According to optB88-vdW//rev-vdW-DF2, the reaction HI* → H* + I* on Ru(0001) precovered with 3.1 Me-amd per nm² (1.59 nm² cell, Me-amd: N,N'-dimethylacetamidinate) (remark: the same calculation in rev-vdW-DF2 missed its lab check on clean surfaces' barriers; any barrier to entering the layer is left out; the saddle is mainly another motion than the bond's breaking) has an apparent activation barrier, referenced to the gas-phase reactant of 0.05 eV.